compound  symmetry  system  functional  remark  result
Ti2MnFe  Fm-3m  -  BEEF-vdW  doubtful: it includes the strain energy of another functional's geometry  formation energy -0.34 eV atom⁻¹
LaSc5Al4  No. 123  (110)-oriented surface, 9.5 Å film  HSE  doubtful: it includes the strain energy of another functional's geometry  E_surf 1.24 J/m2